Formula & Space group & Theory & dNN(Cu–Ge) [angstrom] & dNN(Yb–Cu) [angstrom] \\
\hline
YbCuGe & P6_3/mmc & r²SCAN & 2.41 & 3.07 \\